Simulation summary

DFT-PBEsol gives Ni₈Sb (I4/mmm, tetragonal) a compression modulus of 213 GPa.